- orthorhombic GdLuO3 in Pnma: r2SCAN formation energy -3.75 eV per atom
- Mo0.25Nb0.75Se2 in P63/mmc, random-alloy phase: r2SCAN+rVV10 mean sizes of spin moments in atomic spheres (Nb) 0.25 μB, mean sizes of spin moments in atomic spheres (Mo) 0.23 μB
- Ba4Ga2O7 in P21/c, Ga vacancy, site 4e at 0.07 0.07 0.2: r2SCAN with HSE06 band edges unpaired electrons (charge +3) 0.00, unpaired electrons (charge +2) 1, unpaired electrons (charge +1) 0.00, unpaired electrons (charge 0) 1, unpaired electrons (charge -1) 0.00, unpaired electrons (charge -3) 0.00
- Ba2MgB6O12 in R-3, (0001) surface, ending in Ba over B3O6, from the bulk band edges: HSE06 electron affinity -0.80 eV
- (010) orthorhombic ordered CdTe0.25Se0.75 surface in Pmm2, top layer CdTe, then CdSe and, on the other side, top layer CdSe, then CdSe and CdSe: r2SCAN+rVV10 mean surface energy 0.42 J/m², mean tensile surface stress averaged over directions 0.4 N/m
- Y5Ir2O12 in C2/m, neutral Ir vacancy, Ir-rich: r2SCAN unrelaxed formation energy 6.63 eV
- rhombohedral Cr2O3 in R-3c, neutral chromium vacancy, chromium-rich environment: r2SCAN+U change of net moment 0.0 μB
- rhombohedral Ca2Zn15Ga2 in R-3m, manganese dissolved at low concentration: r2SCAN (remark: it replaces Zn; with a chemical potential of -0.11 eV for the replaced atom) heat of solution from its element -0.14 eV
- Ca7CuPt2O12 in C2, (001) surface, ending in Ca over O, from the bulk band edges: r2SCAN electron affinity 2.95 eV
- tetragonal Zn3P2S8 in P-4n2, sulfur-site arsenic, on the 8i (0.02, 0.75, 0.86) site: r2SCAN with HSE06 band edges transition level above valence band (+2/+1) 0.08 eV, transition level below conduction band (+2/+1) 3.38 eV, transition level above valence band (+1/0) 0.66 eV, transition level below conduction band (+1/0) 2.79 eV, transition level above valence band (0/-1) 1.45 eV, transition level below conduction band (0/-1) 2.01 eV
- SrGa2Sb2O7 in R32, (01-12) surface, ending in half a plane of O over Sb: r2SCAN surface energy 0.79 J/m²
- Heusler Co2MnSi in Fm-3m, tellurium dissolved at low concentration: r2SCAN (remark: it replaces Si) heat of solution at saturation 1.75 eV, change of volume 10.8 Å³ per solute atom
- RhIn3 in P42/mnm, neutral Rh vacancy, Rh-rich: r2SCAN formation energy 1.75 eV
- monoclinic Cs2RbGe2Br7 in C2/m, bromine vacancy, Wyckoff site 2b, x = 0, y = 0.5, z = 0: r2SCAN+rVV10 with HSE06 band edges (remark: further charges may be stable) zero phonon line (hole capture at charge 0) 1.04 eV, relaxation energy (hole capture at charge 0) 1.26 eV
- tetragonal rutile SnO2, oxygen-site chlorine: HSE06 transition level below conduction band (+1/0) 0.03 eV [observed: SnO2 (rutile, P42/mnm): defect level below the conduction band 0.12 eV (for Cl, donor)]
- monoclinic YSc2In3Se6 in C2/m, small electron polaron: r2SCAN+rVV10 (remark: no self-trapped carrier was found) trapping energy 0.00 eV